Simulation summary

According to ωB97M-V//ωB97X-D3(BJ), the gas-phase protolysis RuO(OH)2F2 + H2O → RuO(OH)3F + HF (remark: this method missed its lab check on activation energies) has a Δ‡H at 298 K (singlet PES, referenced to separated reactants) of 19.9 kJ/mol.

According to ωB97M-V//ωB97X-D3(BJ), the gas-phase oxidative-addition pathway from PtCl2(CO)2 + HBr to PtHBrCl2(CO)2 (remark: this method missed its lab check on activation energies) has a Δ‡H at 298 K (singlet PES, referenced to separated reactants) of 164.3 kJ/mol.

According to r²SCAN-D4//ωB97X-D3(BJ), the gas-phase reaction Ru(C2H5)Cp(CO)2 + SiH(OSiH3)3 → RuH(C2H5)(CO)2 + Si(OSiH3)3(cyclo[CHCHCHCHCH]) (second reactant: a molecular model of a hydride; surface modeled: silica) (remark: not checked against measurements) has a Δ‡H at 298 K (singlet PES, referenced to separated reactants) of 168.7 kJ/mol.

According to r²SCAN-D4//ωB97X-D3(BJ), the gas-phase oxidative addition Rh(EtCp)(CO) + HF → RhH(EtCp)F(CO) (remark: the same calculation in ωB97M-V missed its lab check on activation energies) has a Δ‡H at 298 K (singlet PES, referenced to separated reactants) of -21.6 kJ/mol.

According to r²SCAN-D4//ωB97X-D3(BJ) (ωB97X-V for some structures), the gas-phase oxidative addition Ru(cymene) + CH3OH → RuH(cymene)(CH3O) (cymene: p-cymene) (remark: the same calculation in ωB97M-V missed its lab check on activation energies) has an enthalpy barrier at 298 K with respect to the free reactants on the triplet potential energy surface of -19.3 kJ/mol.

According to ωB97M-V//ωB97X-D3(BJ), the gas-phase protolysis SiHCl(CH3)2 + HCl → SiHCl2CH3 + CH4 (remark: this method missed its lab check on activation energies) has a Δ‡H at 298 K (singlet PES, referenced to separated reactants) of 152.0 kJ/mol.

At the r²SCAN-D4//ωB97X-D3(BJ) (ωB97X-V for some structures) level, the gas-phase reaction MoOF4 + Si(OCH3)(OSiH3)3 → Mo(OSi(OSiH3)3)(CH3O)F4 (second reactant: a molecular model of a methoxy group; surface modeled: silica) (remark: not checked against measurements) shows a Δ‡H at 298 K (singlet PES, referenced to separated reactants) of 32.2 kJ/mol.

According to ωB97M-V//ωB97X-D3(BJ), the gas-phase protolysis Pt(CH3)(cod)F + HF → Pt(cod)F2 + CH4 (cod: 1,5-cyclooctadiene) (remark: this method missed its lab check on activation energies) has a Δ‡H at 298 K (singlet PES, referenced to separated reactants) of 120.2 kJ/mol.

At the CCSD(T)//ωB97X-D3(BJ) level, the gas-phase protolysis SiF(CH3)3 + HF → SiF2(CH3)2 + CH4 (remark: the same calculation in ωB97M-V missed its lab check on activation energies) shows a Δ‡H at 298 K (singlet PES, referenced to separated reactants) of 135.2 kJ/mol.

According to ωB97M-V//ωB97X-D3(BJ), the gas-phase ligand transfer Mo(N(CH3)2)4 + Al(CH3)3 -> Mo(N(CH3)2)3(CH3) + Al(N(CH3)2)(CH3)2 (remark: not checked against measurements; the saddle lies below the separated products) has a Δ‡H at 298 K (singlet PES, referenced to separated reactants) of -3.4 kJ/mol.

According to r²SCAN-D4//ωB97X-D3(BJ), the gas-phase abstraction Rh(EtCp)(chd) + OH → Rh(cyclo[C(CHCH3)CHCHCHCH])(chd) + H2O (chd: 1,3-cyclohexadiene) (remark: the same calculation in ωB97M-V missed its lab check on activation energies; a lower saddle may exist) has an enthalpy of the doublet transition state relative to the separated reactants at 298 K of -34.0 kJ/mol.

At the r²SCAN-D4//ωB97X-D3(BJ) level, the gas-phase protolysis AlH(CH3)2 + CH3CH2OH → AlH(CH3CH2O)(CH3) + CH4 (remark: the same calculation in ωB97M-V missed its lab check on activation energies) shows a Δ‡H at 298 K (singlet PES, referenced to separated reactants) of -42.4 kJ/mol.

According to PBE0-D3(BJ)//ωB97X-D3(BJ), the gas-phase reaction of Zr(N(CH3)2)4 with SiH4 to form Zr(N(CH3)2)3(SiH3) and HN(CH3)2 (remark: not checked against measurements) has a Δ‡H at 298 K (singlet PES, referenced to separated reactants) of 85.4 kJ/mol.

At the r²SCAN-D4//ωB97X-D3(BJ) level, the gas-phase protolysis NiCp2 + PH3 → Ni(PH2)Cp + CpH (remark: the same calculation in ωB97M-V missed its lab check on activation energies; the saddle lies below the separated products) shows an enthalpy barrier at 298 K with respect to the free reactants on the triplet potential energy surface of 100.4 kJ/mol.

At the ωB97M-V//ωB97X-D3(BJ) level, the gas-phase ligand exchange Ru(CH2CHCH2)2(1,5-cyclooctadiene) + Si2H6 → RuH(CH2CHCH2)(1,5-cyclooctadiene) + CH2CHCH2SiH2SiH3 (cod: 1,5-cyclooctadiene) (remark: not checked against measurements) shows a Δ‡H at 298 K (singlet PES, referenced to separated reactants) of 107.6 kJ/mol.

At the CCSD(T)//ωB97X-D3(BJ) level, the bimolecular gas-phase exchange SiH(OCH3)3 + AlH3 → SiH2(OCH3)2 + AlH2(CH3O) (remark: not checked against measurements; the saddle lies below the separated products) shows a Δ‡H at 298 K (singlet PES, referenced to separated reactants) of -38.4 kJ/mol.

According to PBE0-D3(BJ)//ωB97X-D3(BJ), the gas-phase protolysis GeH4 + CH3CH2OH → GeH3OCH2CH3 + H2 (remark: the same calculation in ωB97M-V missed its lab check on activation energies) has a Δ‡H at 298 K (singlet PES, referenced to separated reactants) of 165.2 kJ/mol.

At the PW6B95-D3(BJ)//ωB97X-D3(BJ) level, the gas-phase formation of TaCl3F2 and HCl from TaCl4F and HF by protonolysis (remark: the same calculation in ωB97M-V missed its lab check on activation energies) shows a Δ‡H at 298 K (singlet PES, referenced to separated reactants) of -4.1 kJ/mol.

At the PBE0-D3(BJ)//ωB97X-D3(BJ) level, the gas-phase formation of SiBr(CH3)3 and H2 from SiH(CH3)3 and HBr by protonolysis (remark: the same calculation in ωB97M-V missed its lab check on activation energies) shows a Δ‡H at 298 K (singlet PES, referenced to separated reactants) of 101.9 kJ/mol.

According to PW6B95-D3(BJ)//ωB97X-D3(BJ), the gas-phase protolysis SiF3NH2 + NH3 → SiF2(NH2)2 + HF (remark: the same calculation in ωB97M-V missed its lab check on activation energies) has a Δ‡H at 298 K (singlet PES, referenced to separated reactants) of 84.2 kJ/mol.

According to PW6B95-D3(BJ)//ωB97X-D3(BJ), the gas-phase formation of BI3 and HCl from BClI2 and HI by protonolysis (remark: the same calculation in ωB97M-V missed its lab check on activation energies) has a Δ‡H at 298 K (singlet PES, referenced to separated reactants) of 95.5 kJ/mol.

At the PW6B95-D3(BJ)//ωB97X-D3(BJ) level, the gas-phase silylation MoCp2Cl2 + SiH4 → Mo(SiH3)CpCl2 + CpH (remark: not checked against measurements) shows an enthalpy barrier at 298 K with respect to the free reactants on the triplet potential energy surface of 194.7 kJ/mol.

According to r²SCAN-D4//ωB97X-D3(BJ), the gas-phase protolysis HfCl4 + HN(CH3)2 → Hf(N(CH3)2)Cl3 + HCl (remark: the same calculation in ωB97M-V missed its lab check on activation energies; the saddle lies below the separated products) has a Δ‡H at 298 K (singlet PES, referenced to separated reactants) of 52.3 kJ/mol.

According to PBE0-D3(BJ)//ωB97X-D3(BJ), the gas-phase oxidative addition of CH3CH2I to the iridium complex Ir(hfac)(CO), yielding Ir(C2H5)(hfac)I(CO) (hfac: hexafluoroacetylacetonate) (remark: the same calculation in ωB97M-V missed its lab check on activation energies; backside and radical paths weren't searched) has a Δ‡H at 298 K (singlet PES, referenced to separated reactants) of -78.1 kJ/mol.